| crystal | space group | case | method | theoretical Kane energy EP of the lowest direct interband transition [eV] |
|---|---|---|---|---|
| rhombohedral NaLuTe2 | R-3m | gap: HSE06, wavelength: 589, thickness: 500 | r²SCAN | 3.34 |
| trigonal CaZn2As2 | P-3m1 | gap: HSE06, wavelength: 589, thickness: 500 | r2SCAN+rVV10 | 0.00 |